Simulation summary

Y(C2H6O7P2)(H2O)7⁺ (aq), capped square antiprismatic, singlet, ligand bound by 2 phosphoryl O, protonated at alcohol O and phosphoryl O ×2; ligand, in any protonation state: 1-hydroxyethane-1,1-diphosphonate by B3LYP-D4/C-PCM with no outer waters => shortest Y–O bond length to the ligand's phosphoryl O atoms 2.302 Å, longest Y–O(phosphoryl) distance 2.360 Å, shortest Y–O(aqua) bond length 2.445 Å, longest Y–O(H2O) bond 2.565 Å